PBE0-D3(BJ) on r²SCAN+rVV10 geometries run on amorphous Ga2O3 network, reaction Ga-O + NH3 → Ga-NH2 + H-O of one molecule with one Ga-O bond, for one 1.78 Å Ga–O bond chosen for its low-energy transition state, attacked Ga coordinated by 4 O, leaving O by 2 Ga, Ga–O–Ga angle 140° (remark: the same calculation in r2SCAN+rVV10 missed its lab check on reaction energies; a learned potential made the glass; other bonds change too; the search is unsure in glasses with a metal; the attacked bond doesn't fully break) finished: net reaction energy E_rxn (reference: molecule in vacuum and empty glass matrix, negative values favorable) = -0.54 eV